{"compound": "CoSi₂ (cobalt disilicide)", "space_group": "Fm-3m", "system": "Be impurity, element-rich limits at μ_i = μ_i(pure element) or where a vacancy formation energy reaches zero, other compounds neglected", "method": "RPBE on r2SCAN geometries", "remark": "the same calculation in r2SCAN missed its lab check; this route is in doubt", "equilibrium E_a for Si-vacancy-assisted diffusion from the ground-state site, Co-rich [eV]": 2.78, "equilibrium activation energy for diffusion by the Si vacancy mechanism, relative to its most stable site (Si-rich limit) [eV]": 4.26}
{"compound": "a free-standing (111) film of 10 cation layers cut from polar orthorhombic (Pca21) ZrO2", "system": "polar axis c, with 1 × (F⁻ added on the positive face and O replaced by F on the negative face) per 46 Å² cell", "method": "LDA on r2SCAN+rVV10 geometries", "remark": "not checked against measurements; the bare film is only metastable", "reaction energy per pair of surface charges added to the bare film, consuming HF and releasing H₂O (negative = favorable) [eV]": -4.224}
{"compound": "clean Si(001)-2×1 at an in-plane strain of −1.5%", "system": "neutral S atom on Si's site, periodic surface cell, 2.29 nm²", "method": "r2SCAN+rVV10", "remark": "this method missed its lab check; its electronic state is in doubt; may include the trapping of the dopant's carrier", "third-layer segregation energy under a dimer row, referenced to the ninth layer, negative if favourable [eV]": -1.30, "fourth-layer segregation energy between the dimer rows, referenced to the ninth layer, negative if favourable [eV]": -0.22, "segregation energy from the ninth to the sixth atomic layer, negative if favourable [eV]": -0.16}
{"compound": "amorphous Ga-Zn-O with Ga:Zn = 2:1", "system": "O atom (bonded to 2 Ga and 1 Zn at 1.85 to 1.98 Å), pristine, quenched model 8", "method": "r2SCAN", "remark": "such values missed their lab check; a learned potential made the glass", "¹⁷O quadrupolar coupling constant C_Q [MHz]": 4.17, "EFG asymmetry parameter η": 0.15}
{"compound": "Mo₃Si (trimolybdenum silicide)", "space_group": "Pm-3n", "system": "Co impurity, element-rich limits at μ_i = μ_i(pure element) or where a vacancy formation energy reaches zero, other compounds neglected", "method": "PBEsol on r2SCAN geometries", "remark": "the same calculation in r2SCAN missed its lab check; this route is in doubt", "equilibrium activation energy for diffusion by the Mo vacancy mechanism, relative to its most stable site (Mo-rich limit) [eV]": 5.14, "equilibrium E_a for Mo-vacancy-assisted diffusion from the ground-state site, Si-rich [eV]": 3.68}
{"compound": "wurtzite Al0.67Sc0.33N with Zn on 4.17% of the cation sites and O on 4.17% of the anion sites", "system": "stress-free, one quasi-random Al30Sc16Zn2N46O2 cell, uniform polarization reversal through the layered hexagonal structure", "method": "LDA", "remark": "the same calculation in r2SCAN+rVV10 missed its lab check; real films switch at far lower fields", "homogeneous-switching coercive field from the path's steepest slope, forward [MV/cm]": 8.1, "intrinsic switching field from the maximum slope of the energy path, backward [MV/cm]": 8.2}
{"compound": "gaseous CuHF", "system": "name: fluorohydridocopper", "method": "binary-encounter-Bethe (BEB) theory on G0W0 levels//ωB97X-D3(BJ)", "remark": "not checked against measurements", "total electron-impact ionization cross section at 15 eV [Å²]": 0.349, "total electron-impact ionization cross section at 20 eV [Å²]": 1.32, "total electron-impact ionization cross section at 30 eV [Å²]": 2.76, "total electron-impact ionization cross section at 50 eV [Å²]": 4.17, "total electron-impact ionization cross section at 70 eV [Å²]": 4.73, "total electron-impact ionization cross section at 100 eV [Å²]": 5.01}
{"compound": "cubic aluminum phosphide", "system": "Zn at an interstitial site, charge state +2, free-carrier scattering neglected, defect concentration 1 × 10²⁰ cm⁻³", "method": "PBEsol (partly with r2SCAN force constants) + T-matrix and Boltzmann transport", "remark": "the same calculation in r2SCAN missed its lab check on dopants that give free carriers; the defect's scattering is probably a little low", "κ_lat at 300 K with defect-induced IFC changes alone (defect mass set to zero) [W m⁻¹ K⁻¹]": 61.0}